Computed values

## W₂S₂SeTe in #156, Sb incorporated on the Te sublattice (Sb_Te) (site 1 of 2), on 1 of 8 sublattice sites
optB88-vdW results
remark: doubtful: it includes the strain energy of another functional's geometry
energy of substitution: 0.71 eV